crystal; space group; functional; remark; result
NaGaSe2O8; C2/m; MACE-MPA-0 (machine-learned potential); without LO-TO splitting; highest optical phonon frequency at Γ 917 cm-1
Na2HgSnCl6; R3; DFT-LDA; -; effective mass of electrons 0.80 m₀
Ti₃ReNi₂; P4/mmm; r2SCAN+rVV10; -; density of electronic states g(E) within roughly 0.2 eV on either side of the Fermi level 1.018 states/eV per atom
CsRbAg₂Se₂; P4mm; r2SCAN+D3(BJ); doubtful; static εr 11.6